Calculated properties

LuRhSn in P6̄2m, (101̄0) face, film 6.5 angstroms in thickness; r2SCAN+SOC; work function φ: 3.75 eV
YNi4Sb2 in P42/mnm, (001) surface, 10.0 Å film; DFT (PBEsol); work function φ: 4.34 eV
CuO in I4/m, (100) surface, 6.8 Å film; hybrid DFT (HSE06); work function φ: 4.82 eV [measured: CuO (C2/c): work function 5.34 eV (photoelectric threshold of semiconductor, surface possibly not fully clean)]
Ni₄Cu₄Zn in I4/mmm, (001) face, film 5.3 angstroms in thickness; DFT (r2SCAN); work function φ: 4.93 eV
Nb₂WTiC₄ in R3m, (112̄0) face, film 4.6 angstroms in thickness; DFT (PBEsol); work function φ: 4.20 eV
CrNiP in Pnma, (010) face, film 7.0 angstroms in thickness; hybrid DFT (HSE06) (remark: not the ground state; doubtful); work function φ: 4.64 eV
La₂AlSi in Pmc2₁, (010) face, film 12.1 angstroms in thickness; rev-vdW-DF2; work function φ: 3.48 eV
TiCo, film, in (001) orientation,, approximately 8 Å thick; DFT (PBEsol); work function φ: 4.40 eV